Computed values

When an O atom (bonded to 1 Ga and 3 Zn; 3.92 Å from the defect) at interstitial H (charge +1; as a hydroxyl; nearest metals Ga at 2.3 Å, In at 2.5 Å, Zn at 2.5 Å, In at 2.8 Å and In at 3.4 Å) in amorphous InGaZnO4 is calculated with DFT-r2SCAN (remark: such values missed their lab check; a learned potential made the glass; includes a lasting rearrangement of the glass), the electric quadrupole coupling constant C_Q of the O-17 nucleus is -2.68 MHz and the asymmetry parameter of the nuclear quadrupole interaction is 0.85.

We ran PBEsol ΔSCF on r2SCAN geometries on a complex of Ga on the Al site and Hf on the Al site (GaAl–HfAl) in corundum (Al₂O₃) (charge +1, atom: Ga with 6 O at 1.88 to 2.11 Å, part of the defect) (remark: such values missed their lab check, which had only other elements) and found that its Ga 2p BE shift referenced to the gallium-on-aluminum defect with charge 0 is 0.56 eV.

When one CH4 molecule on free-standing graphene with a 16-atom hole (four rings, fused as in pyrene) whose 10 rim atoms are replaced by O is calculated with RPBE-D3(0) on r2SCAN+rVV10 geometries (remark: r2SCAN+rVV10 missed its lab check on the few such cases measured), the physisorption energy (negative if bound) is -0.122 eV.

When the band of the Si-Si stretch of SiH bonded to two Cl and Si (mixed with the symmetric Si-Cl stretch of Cl bonded to Si; motion of the slab's own bonds; one mode per cell) at the reacting site after the step SiH2Cl2(g) → SiHCl2* + H* (at the two atoms of one dimer (bare Si and bare Si)) on clean Si0.25Ge0.75(001)-2×1 (2.5 nm² cell) is calculated with DFT-PBEsol (remark: not checked against measurements; the product may have lower forms; rough, from few k-points), the I_IR per cell (in-plane, x + y) is 4.0 km/mol.

We ran optB86b-vdW on an antiparallel bilayer of CdCl₂ on ZrSe₂ halfway between AbC AcB and AbC BaC stacking (stacking sequence read from the bottom up, capital letters denote anions, lattice-matched by strain) (remark: not checked against measurements; sensitive to the choice of valence shells) and found that its relative energy ΔE (reference: AbC AcB stacking) is 17.42 meV per unit cell and its vertical separation between the closest atomic planes of neighboring layers is 3.168 Å.

When Au adatom on free-standing monolayer TiS₃ is calculated with DFT-HSE06 (remark: such sites, shapes and spins missed their lab check), the total magnetic moment (spin only) in charge state +1 is 0.0 μB, the d_min(Au–S) in charge state +1 is 2.30 Å, the perpendicular height of the Au atom above the sheet's outermost atomic plane for q = +1 is 0.63 Å, the Bader charge of the Au atom in charge state +1 is 0.14 e, the total magnetic moment (spin only) in charge state 0 is 1 μB and the d_min(Au–S) in charge state 0 is 2.30 Å.

We ran DFT-r2SCAN on Ti substituting for Sc at the Al₃Sc(111)/N-terminated TiN(111) coincidence interface (areal solute density 1/0.87 nm⁻², commensurate 1:4 surface cells, θ = 0°, ε(TiN) = -3.4%, -3.4%) (remark: this method missed its lab check; an idealized interface, with no sites tried inside the TiN; the conductor would break within itself first) and found that its free-surface minus interface segregation energy per solute atom (Rice-Wang, negative = embrittling), with the solute on the Al₃Sc fracture surface is -0.23 eV and its segregation-induced change in W_sep per unit area (solute staying on the Al₃Sc fracture surface) is -0.04 J/m2.

We ran DD-r2SCAN on a complex of substitutional Au and substitutional B (AuSi–BSi) in diamond cubic Si in Fd3̄m, no. 227 (spin-polarized, total moment 2 μB at charge state 0 and 3 μB at charge state -1) (remark: the spin is unsure; the pair isn't bound at some charges; from an extrapolated curve; such barriers missed their lab check, and real ones can be far lower) and found that its ΔE_b for hole capture, q = -1 (classical, from potential energy curves along the configuration coordinate) is 0.72 eV.

We ran PBEsol with a finer k-mesh on r2SCAN+rVV10 geometries on a shorted capacitor of polar (Pca21) Hf0.5Zr0.5O2 (001) between W(110) electrodes (8 cation planes thick, ordered alloy, bcc W strained to fit the film, abrupt single-domain model, polarization counted from cubic fluorite, with Ru in place of the metal of the electrode's first plane at its top interface, at the top electrode) (remark: the same calculation in r2SCAN+rVV10 missed its lab check; an electrode reconstructed; includes any change in the interface's bonding) and found that its electron barrier change ΔΦ_n upon polarization switching (away from the electrode minus toward it) is -0.50 eV.

We ran DFT-r2SCAN on an In atom (bonded to 5 O; 3.21 Å from the defect) at an O vacancy with one H 2.4 Å away (charge -1; as H on metal; the missing O was bonded to 1 In and 3 Zn; the metals nearest to the vacant site are In at 1.7 Å, Zn at 1.8 Å, Zn at 2.0 Å, Zn at 2.3 Å and In at 3.3 Å) in amorphous In-Zn mixed oxide with a molar In-to-Zn ratio of 1:3 (remark: such values missed their lab check, which had only other elements; a learned potential made the glass; it may ionize in a larger cell; metals trap two of the electrons, and in HSE06 such forms are almost never as stable as charge +1) and found that its ¹¹⁵In nuclear quadrupole coupling constant (C_Q) is 106 MHz and its asymmetry parameter of the nuclear quadrupole interaction is 0.71.

We ran RPBE on Co diffusion along the Σ13 (431)[-111] symmetric tilt grain boundary in fcc Cu (remark: the same calculation in r2SCAN missed its lab check) and found that its segregation energy referenced to the solute's lowest-energy site in bulk Cu (negative values favor segregation) is 0.01 eV.

We ran r2SCAN+rVV10//rev-vdW-DF2 on I atom transfer from adsorbed AlI₂ to the Al-terminated Ni₂Al₃(101̄1) surface, leaving AlI* (remark: the same calculation in rev-vdW-DF2 missed its lab check) and found that its forward activation barrier from the adsorbed reactant is 0.01 eV.